DFT results

Mo self-diffusion along the coincidence interface of Mo(110) with Ti(0001), coincidence lattice with 15:14 surface cells, θ = 0.4°, ε(Ti) = 1.4%, -0.6% by RPBE (remark: the same calculation in r2SCAN missed its lab check; an idealized interface; metastable, as the host can rebuild around the defect) => Mo vacancy formation energy 2.44 eV